First-principles data

| formula | space group | theory | calculated smallest direct gap [eV] |
|---|---|---|---|
| ZrIn₃Bi₃Te₈ | R3̄m, #166 | r²SCAN | 0.530 |